Calculated properties

CsCl-type ZnLa(1 1 0) surface | r2SCAN | work function φ 2.9 eV